Simulation summary

When K2PdSe2 (Cmc21) is calculated with SCAN+rVV10 (remark: doubtful: it includes the strain energy of another functional's geometry), the formation enthalpy is -1.02 eV/atom.